First-principles data

Formula	Space group	Method	Result
F6 Kr1 Pt1	P-1	DFT (r2SCAN)	density 4.44 g/cm³; cohesive energy 2.45 eV/atom; states at Fermi level 0.456 per eV per atom
GaTaF6	P-1	DFT (r2SCAN)	density 5.80 g/cm³; energy above competing phases 284 meV/atom; cohesive energy 4.81 eV/atom
LiFeAs	P4/nmm	DFT (r2SCAN)	largest atomic moment 2.82 μB; magnetisation 0.00 T; size of the spin polarisation at Fermi level 0.0 %; lead of parallel spins over the best other order -120.8 meV per magnetic atom
I1 Ru1 Si1	P4/nmm	optB86b-vdW	net moment 0.00 μB per atom
Br1 I1 Zr1	R-3m	r²SCAN+rVV10	density 5.93 g/cm³; energy above competing phases 39 meV/atom; cohesive energy 4.21 eV/atom
N1 O2 Os1 Sr1	Ima2	DFT (r2SCAN)	volume 12.2 Å³ per atom
BaMg2Si2O7	C2/c	hybrid DFT (HSE06)	energy of formation -3.01 eV per atom
Li1 Te2 Y1	R-3m	r²SCAN+rVV10	net moment 0.00 μB per atom
RbAgCuS2	I-4m2	DFT (r2SCAN)	volume 22.4 Å³ per atom
Br1 Cs1 O3	R3m	DFT (PBE)	net moment 0.00 μB per atom
Ba1 Pd1 Rb1 S7	C2/m	r²SCAN+rVV10	energy of formation -0.84 eV per atom
Cl6 Cu1 Mn1 W1	P3	r²SCAN+U	density 4.00 g/cm³